First-principles data

Ca and Ti co-doped wurtzite AlN (25% and 25% of cation sites, respectively), no applied stress, one SQS realization with cell contents Al₂₄Ca₁₂Ti₁₂N₄₈ by PBEsol => longitudinal sound speed along c at open circuit 7.85 km/s
wurtzite GaN doped with 2.08% B on the cation sites, no applied stress, one SQS realization with cell contents Ga₄₇BN₄₈ by r2SCAN+rVV10 (remark: not checked against measurements) => longitudinal sound speed along c at open circuit 8.22 km/s
Ca and Ti co-doped wurtzite AlN (8.33% and 8.33% of cation sites, respectively), (0001) epitaxial film, -3% biaxial strain, alloy modeled by one Al₄₀Ca₄Ti₄N₄₈ SQS by r2SCAN+rVV10 (remark: not checked against measurements) => longitudinal sound speed along c at open circuit 10.56 km/s
w-GaN with 41.7% Sc on the cation sublattice, ordered as complete columns parallel to c, Ga₂₈Sc₂₀N₄₈ cell at its equilibrium lattice parameters by LDA (remark: not checked against measurements) => longitudinal sound speed along c at open circuit 7.00 km/s
wurtzite AlN with Ga on 12.5% of the cation sites and La on 12.5% of the cation sites, stress-free, one quasi-random Al36Ga6La6N48 cell by PBEsol => longitudinal sound speed along c at open circuit 8.43 km/s
wurtzite Al₀.₆₇Sc₀.₃₃N doped with 25% Ga on the cation sites, no applied stress, one SQS realization with cell contents Al₂₀Sc₁₆Ga₁₂N₄₈ by r2SCAN => longitudinal sound speed along c at open circuit 8.06 km/s
Ca and Zr co-doped wurtzite GaN (4.17% and 4.17% of cation sites, respectively), no applied stress, one SQS realization with cell contents Ga₄₄Ca₂Zr₂N₄₈ by HSE06 (remark: not checked against measurements) => longitudinal sound speed along c at open circuit 7.71 km/s
wurtzite ZnO with Li on 8.33% of the cation sites and Al on 8.33% of the cation sites, stress-free, one quasi-random Zn40Li4Al4O48 cell by PBEsol (remark: not checked against measurements) => longitudinal sound speed along c at open circuit 6.19 km/s
wurtzite ZnO doped with 25% Be on the cation sites, (0001) epitaxial film, +2% biaxial strain, alloy modeled by one Zn₃₆Be₁₂O₄₈ SQS by r2SCAN (remark: not checked against measurements) => longitudinal sound speed along c at open circuit 6.75 km/s
wurtzite AlN doped with 25% Sc on the cation sites, (0001) epitaxial film, +2% biaxial strain, alloy modeled by one Al₃₆Sc₁₂N₄₈ SQS by LDA (remark: not checked against measurements) => longitudinal sound speed along c at open circuit 8.74 km/s
Zn and Zr co-doped wurtzite Al₀.₇₅Sc₀.₂₅N (2.08% and 2.08% of cation sites, respectively), no applied stress, one SQS realization with cell contents Al₃₄Sc₁₂ZrZnN₄₈ by LDA => longitudinal sound speed along c at open circuit 8.87 km/s
wurtzite AlN doped with 16.7% Sc on the cation sites, (0001) epitaxial film, -2% biaxial strain, alloy modeled by one Al₄₀Sc₈N₄₈ SQS by LDA (remark: not checked against measurements) => longitudinal sound speed along c at open circuit 10.11 km/s
wurtzite GaN carrying Be on the cation sublattice at 8.33% site occupancy and O on the anion sublattice at 8.33% site occupancy, no applied stress, one SQS realization with cell contents Ga₄₄Be₄N₄₄O₄ by PBEsol (remark: not checked against measurements) => longitudinal sound speed along c at open circuit 8.00 km/s
wurtzite GaN doped with 16.7% Sc on the cation sites, (0001) epitaxial film, +3% biaxial strain, alloy modeled by one Ga₄₀Sc₈N₄₈ SQS by r2SCAN+rVV10 (remark: not checked against measurements) => longitudinal sound speed along c at open circuit 7.19 km/s
wurtzite AlN with Ca on 16.7% of the cation sites and Ti on 16.7% of the cation sites, (0001) film at -3% biaxial strain, one quasi-random Al32Ca8Ti8N48 cell by r2SCAN (remark: not checked against measurements) => longitudinal sound speed along c at open circuit 9.51 km/s
Mg and Zr co-doped wurtzite AlN (16.7% and 16.7% of cation sites, respectively), (0001) epitaxial film, +3% biaxial strain, alloy modeled by one Al₃₂Mg₈Zr₈N₄₈ SQS by LDA (remark: not checked against measurements) => longitudinal sound speed along c at open circuit 7.98 km/s